Computed values

| crystal | space group | method | result |
|---|---|---|---|
| Cs3TeSe | P-6 | DFT-HSE06 | theoretical minimum direct band gap 2.24 eV; theoretical band gap in the presence of spin-orbit coupling 1.90 eV; theoretical direct band gap with SOC 2.08 eV |
| Ag$_{2}$SiS$_{3}$ | P2$_{1}$/c | DFT-HSE06 | theoretical minimum direct band gap 2.72 eV; theoretical band gap in the presence of spin-orbit coupling 2.51 eV |